Simulation summary

Calculations on a Zn atom (bonded to 4 O at 1.93 to 2.04 Å) in a-GaZnO (Ga:Zn = 2:1) (defect-free quenched configuration #8) with r2SCAN with semicore states (remark: such values missed their lab check; a learned potential made the glass) yield a quadrupole coupling C_Q of ⁶⁷Zn of -20.7 MHz.

With r2SCAN on HSE06 geometries, we obtain for the complex formed by a B-for-Al substitution and a Zr-for-Al substitution in AlN (charge -1, spin 1, about Cs symmetry, nucleus: Al with 4 N at 1.87 to 1.90 Å, 5.39 Å from the atom with the most spin, mean of 2 alike) (remark: sensitive to the k-mesh; the isotropic part lacks core polarization) an isotropic ²⁷Al hyperfine coupling a of 10.5 MHz and an axial ²⁷Al hyperfine coupling b (A∥ = a + 2b) of 0.69 MHz.

With hybrid DFT (HSE06), we obtain for the complex formed by a Hf-for-Al substitution and a Mg-for-Al substitution in α-Al₂O₃ [R-3c, No. 167] (defect charge -1, electron spin 1/2, point symmetry ~C3) a net spin on all the Al atoms of 0.04 electrons, a net spin on all the Hf atoms of 0.62 electrons, a net spin on all the Mg atoms of 0.01 electrons and a net spin on all the O atoms of 0.33 electrons.

With DFT (r2SCAN), we obtain for Sn at the Rh/β-Si₃N₄ coincidence phase boundary, (111) plane of Rh against (0001) plane of β-Si₃N₄ (solute on an Rh site 1.1 Å from the interface, one per 1.56 nm², 25:3 cell match, 30° rotation, Si₃N₄ strain 2% and 2%) (remark: not checked against measurements; an idealized interface, with no sites tried inside the Si3N4) a segregation energy from a substitutional site in bulk Rh (negative if bound) of -0.56 eV.

With HISS, we obtain for chlorine incorporated in place of oxygen in an amorphous In-Ga-O network (In-to-Ga ratio of 2 to 1) (host O site with Ga/In/In/Ga neighbours originally at 1.85/2.17/2.18/2.23 Å) (remark: a learned potential made the glass; not checked against measurements; one site in one model) a Fermi level, counted upwards from the conduction band minimum, at which the ion takes two electrons and parts into a neutral O vacancy and a distant ion (charge +1) of 0.07 eV.

Calculations on the reaction Si-H + H2 → Si-H + H2 of one molecule with one Si-H bond in amorphous hydrogenated silicon-rich nitride (SiN:H) with 13 atomic percent hydrogen (simulation cell Si₅₂N₅₆H₁₆) (representative Si–H bond (1.49 Å) at an Si with 1 H, 1 N and 2 Si neighbours, the leaving H having 1 Si neighbours) with rev-vdW-DF2 on r2SCAN+rVV10 geometries (remark: the same calculation in r2SCAN+rVV10 missed its lab check on reaction energies; the glass is a bond-switching model; an exchange, so it measures only a rearrangement of the glass) yield a reaction energy (from the free gas and the empty glass, with the by-product removed to the gas, negative if favourable) of 0.00 eV.

With RPBE-D3(0) on r2SCAN+rVV10 geometries, we obtain for one CO molecule on free-standing monolayer 1H-MoS₂ with a vacancy of one Mo and all its six S neighbours (at the bottom of the physisorption potential well) (remark: the molecule can also react with the sheet) a net spin moment of 6 μB.

With HSE06 ΔSCF on r2SCAN+rVV10 geometries, we obtain for an N atom (in a molecule with no bond to the surface; bonded to H, N and C; accepting an H bond from O, donating an H bond to O) of intact adsorbed MeNHNH2 on (101) face of alpha-cristobalite SiO₂ carrying 4.9 hydroxyls per square nanometre as single silanols (surface coverage 0.61 nm⁻²) (remark: not checked against measurements) a core-level N 1s binding-energy shift (relative to N bonded to H, N and C in gaseous MeNHNH2) of 0.59 eV.

Calculations on the reaction La-O + NH3 → La-NH2 + H-O of one molecule with one La-O bond in La₂Si₂O₇ (amorphous) (attack on the La of one LaO6 unit, at a 2.16 Å bond selected for a low-lying TS and product, leaving O shared by 3 La at 127° and 138° to that bond) with r2SCAN+rVV10 (remark: barely checked against measurements; a learned potential made the glass; probably about 0.2 eV too low, to judge by coupled cluster on molecules; the search is unsure in glasses with a metal; the attacked bond doesn't fully break) yield a transition-state energy (relative to the free gas and the empty glass) of -0.10 eV and an activation barrier (from the molecule's lowest state beside the bond) of 1.05 eV.

Calculations on the gas-phase dissociative electron attachment e⁻ + SeMe(OSiMe3) → SeMe + OSiMe3⁻ with CCSD(T)//ωB97X-D3(BJ) (remark: not checked against measurements) yield a thermochemical threshold energy at 0 K of -0.16 eV.

Calculations on an ordered monolayer of the amine C6H7N (R-NH2 → RNH2*, R = phenyl) on clean hexagonal La₂O₃(0001) with BEEF-vdW on rev-vdW-DF2 geometries (remark: not checked against measurements; a small difference, which magnifies errors) yield a reaction energy per added molecule (on going from 2.99 to 3.74 per nm², negative if favourable) of -0.6 eV and a reaction energy per added molecule (on going from 3.74 to 4.99 per nm², negative if favourable) of 0.4 eV.

With harmonic transition-state theory on optB88-vdW//rev-vdW-DF2, we obtain for the reaction Rh(EtCp)(chd)* → Rh(cyclo[CH2CHCHCHCHCH])(EtCp)* + H* on Rh(111) precovered with 1.3 (EtCp) per nm² (1.57 nm² cell, chd: 1,3-cyclohexadiene) (remark: the same calculation in rev-vdW-DF2 missed its lab check on clean surfaces' barriers; any barrier to entering the layer is left out; may be too fast, as any rise to the separated fragments isn't counted) a log10 of the reaction probability per collision from the gas (300 °C, if the layer doesn't block it) of 0.0.

With HSE06 on r2SCAN+rVV10 geometries, we obtain for non-polar orthorhombic (Pbcn) HfO2 with Y on 6.25% of the cation sites and Nb on 6.25% of the cation sites (clamped to the polar phase's (001) plane at 0% biaxial strain, in its own lowest orientation, one quasi-random Hf28Y2Nb2O64 cell) (remark: not checked against measurements) an energy relative to the polar Pca21 film of 5.3 meV per formula unit.

With rev-vdW-DF2 on r2SCAN+rVV10 geometries, we obtain for the reaction Te-O + NH3 → Te-NH2 + H-O of one molecule with one Te-O bond in amorphous TeO2 (at one 2.03 Å bond picked as typical, with the attacked Te bonded to 4 O, and the leaving O to 2 Te at an angle of 123° to the bond) (remark: barely checked against measurements; a learned potential made the glass; probably about 0.2 eV too low, to judge by coupled cluster on molecules; the attacked bond doesn't fully break) a transition-state energy (relative to the free gas and the empty glass) of 2.01 eV.

With rev-vdW-DF2, we obtain for SiBrCH₃ adsorbed on the (010) surface of ScSi with mixed Sc/Si termination (lattice parameters c < a < b) (remark: some starts fell apart, so it may be short-lived) a shortest bond from adsorbate C to surface Sc of 2.60 Å, a shortest bond from adsorbate H to surface Sc of 2.29 Å, a shortest bond from adsorbate Br to surface Sc of 2.71 Å, a longest C-H bond length within the adsorbate of 1.12 Å, a C-Si bond length within the adsorbate of 1.94 Å and a Si-Br bond length within the adsorbate of 2.50 Å.

With a mean-field microkinetic model on rev-vdW-DF2 (worse than guessing on published processes), we obtain for thermal ALD of TiSi on Si-terminated TiSi(210) (axes b < c < a) from Ti(C6H6)2, then Si2Cl6, then H2 (doses: 10 Pa for 2 s then 100 Pa for 10 s then 100 Pa for 10 s, with 5 s purges) (remark: this model missed its lab check; the model has no sink for the precursor's carbon, so any that stays limits growth; some by-products' volatility is assumed; no growth of TiSi, with solid TiC favoured; that may be false, as this functional puts deposition too far uphill) a net Si growth per cycle (100 °C) of 0.00 atoms/nm² and a net Ti growth per cycle (100 °C) of 0.00 atoms/nm².